DFT results

SrZn2Al2 (Fmmm) by r2SCAN => a-axis length 6.017 Å, lattice constant b 6.024 Å, lattice parameter c 11.23 Å, density 4.444 g/cm^3, nearest-neighbor distance averaged over all atoms 2.723 Å, average bond length from Zn to its 5 closest atoms 2.608 Å
La3Ga2 (I4/mmm), (001) biaxial strain, ε = -3% by r2SCAN => a-axis length 3.743 Å, lattice parameter c 20.18 Å, density 6.533 g/cm^3, nearest-neighbor distance averaged over all atoms 3.212 Å, shortest center-to-vertex distance in the La coordination polyhedron 3.188 Å, first-shell La bond distance (max.) 4.349 Å